DFT results

CaF2-type CoSi2, Cu on the Co site, 1 out of 8 | DFT-PBE | DOS within ~0.4 eV of EF: 0.286 states/eV per atom
zirconium tin platinum sulfide Zr2SnPtS8 in C2/m | PBE+D3(BJ) | volume: 21.0 Å3/atom
CrB-type CaSi in Cmcm | DFT-PBEsol | DOS within ~0.4 eV of EF: 0.426 states/eV per atom
scandium aluminum phosphide ScAl2P3 in P-6m2 | DFT-PBEsol | DOS within ~0.2 eV of EF: 0.198 states/eV per atom
Ga3NSb2(100) slab in I-4m2, slab thickness = 5.8 Å | DFT-PBEsol | computed Eg: 0.00 eV
SnGe2SeTe2 in P3m1, (11-20) surface, 4.2 Å film | PW91 | computed minimum direct band gap: 0.980 eV
Sn2TeS2Se in Cm | PW91 (remark: doubtful: it includes the strain energy of another functional's geometry) | energy relative to the composition-weighted average of Sn2S3Se and Sn2Te3Se in their Cm forms: 22.63 meV/atom
calcium fluoride CaF2 in I4/mmm, neutral vacancy on the F sublattice, biaxial ε∥ = +1.5% on (001), 24 atoms/cell | DFT-PBEsol | average outward displacement of the defect's nearest neighbors: 0.021 Å | greatest distance moved by any host atom: 0.031 Å